TiNb2Ga3 in P2/m
functional: PBEsol
average volume per atom: 15.7 Å3/atom